When an O atom (neighbours Zn at 1.91 Å (which has 3 O), In at 2.06 Å (4 O), In at 2.29 Å (6 O); 1.98 Å from the defect) with the most spin in its sphere at an O vacancy holding one H (charge 0; as H on metal; the missing O was bonded to 1 In and 2 Zn; nearest metals Zn at 1.8 Å, In at 1.9 Å, Zn at 2.1 Å, Zn at 2.5 Å and Zn at 3.2 Å) in low-density amorphous structure of InGaZnO4 at 5.24 grams per cubic centimetre is calculated with LAK on r2SCAN geometries (remark: a learned potential made the glass; this form is never the stable one in HSE06), the s-orbital spin population in the atom's PAW sphere is 0.008 electrons and the p component of the local spin magnetization in the PAW sphere is 0.127 electrons.

When a Zn atom (neighbours O at 1.93, 1.94 and 1.97 Å; nearest metal Ga at 3.09 Å; 1.9 Å from the defect) at an O vacancy (charge +1; the missing O was bonded to 2 Ga and 1 Zn; nearest metals Ga at 1.9 Å, Zn at 1.9 Å, Ga at 2.5 Å, Zn at 3.0 Å and Ga at 3.4 Å) in amorphous oxide of Ga and Zn in the atomic ratio 1:1 is calculated with r2SCAN (remark: a learned potential made the glass; this form is never the stable one in HSE06), the s-orbital spin population in the atom's PAW sphere is 0.023 electrons, the p component of the local spin magnetization in the PAW sphere is 0.034 electrons and the d spin density integrated over the atom's PAW sphere is 0.011 electrons.